First-principles data

The (100) face of RuNiGe2 (space group P21) (4.8 Å thick film) was studied in PBE, where its work function equals 4.47 eV.